Calculated properties

crystal  space group  case  method  ionization energy [eV]
La2OS2  Pnma  (010) surface, 8.1 Å film  DFT (PBEsol)  4.4